* WSi (P4/nmm), Bi substituting for Si, 1 in 16: r²SCAN substitution energy 4.3 eV
* double perovskite La2ZnPtO6: r2SCAN+D3(BJ) formation energy -2.5 eV per atom
* LaFeCoB2 (I-4m2): PBEsol (remark: doubtful: it relaxed to a cell whose proportions differ from the given one's by over 8%) bulk modulus 142 GPa
* BaMgAsF (P4/nmm), (100) face, 6.5 Å film: PBEsol ionization potential 3.7 eV
* CaRhZn2 (Cmcm): PET-OMat-S (machine-learned potential) (remark: doubtful: the cell is unstable against strain in DFT) bulk modulus 43 GPa
* TaCo (Cmcm), (110) surface, 12.7 Å film: WC work function 3.7 eV
* ordered HfS0.5Te1.5 (C2/m), neutral hafnium vacancy (8-fold site), 36-atom cell, from the pure elements: PET-MAD-S 1.6 (machine-learned potential) (remark: doubtful: it includes the strain energy of another functional's geometry) formation energy 5.6 eV
* Zr2Te5S (Pm): rMS-RPBEl density of states within about 0.4 eV of the Fermi level 0.200 states/eV per atom
* diyttrium triselenide (Y2Se3) (R-3c), (0001) face, 9.6 Å film: HSE06 ionization potential 7.3 eV
* HgZnSTe (P63mc), selenium at the tellurium position, 1 in 8: AM05 calculated gap between filled and empty levels 0.000 eV
* Sc5N4 (R-3m), phosphorus at the nitrogen position (site 1 of 2), 25% P: LDA density of states within about 0.4 eV of the Fermi level 0.382 states/eV per atom
* YZr2N3 (I4/mmm), (001) face, 20.9 Å film: PBEsol work function 2.4 eV
* Pd2P (Fm-3m), zinc at the palladium position, 1 in 16: HSE06 (remark: doubtful) substitution energy 0.5 eV
* La2PdCu3 (Fmmm), neutral palladium antisite on the lanthanum site (next to 8 Cu and 4 Pd), 36-atom cell: r²SCAN density of states within about 0.4 eV of the Fermi level 0.557 states/eV per atom
* Li14Cu2O9 (P-3): PBEsol volume 9 Å³ per atom
* TlHgInCl6 (P312): r²SCAN calculated widest gap near the Fermi level 2.956 eV, calculated gap between filled and empty levels 2.956 eV
* chalcopyrite cadmium silicon diarsenide: LDA calculated widest gap near the Fermi level 0.400 eV, calculated gap between filled and empty levels 0.400 eV [experimental value: band gap = 1.55 eV (chalcopyrite)]
* ordered CdS0.8Te0.2 (I-4m2), (100) face, 6.3 Å film: HSE12 ionization potential 5.8 eV
* LaNiCuSi2, slab cut parallel to the (100) plane, about 8 Å thick (on the ordered crystal's own axes), with Zn for the outermost Cu: HSE06 work function 4.0 eV
* InTeH (P1): DD-r2SCANH calculated widest gap near the Fermi level 2.454 eV, calculated gap between filled and empty levels 2.454 eV
* Mn2FeGaC (P2/m), nitrogen at the carbon position, 1 in 6: HSE06 density of states within about 0.4 eV of the Fermi level 0.283 states/eV per atom, spin polarisation near the Fermi level -1.37 %, net spin moment of the cell 56.09 μB, largest spin moment on one atom 3.487 μB
* Fe5Si3 (P63/mcm), Al substituting for Fe (15-fold site), 1 in 20: LDA density of states within about 0.4 eV of the Fermi level 0.969 states/eV per atom, spin polarisation near the Fermi level -26.48 %, largest spin moment on one atom 1.614 μB
* Ca4BiTe2I (I4/mmm), (100) face, 9.5 Å film: HSE06 calculated band gap 1.8 eV
* Ti2Si5C7 (R3m), nitrogen at the carbon position (site 6 of 7), 14.3% N: PBEsol calculated gap between filled and empty levels 0.000 eV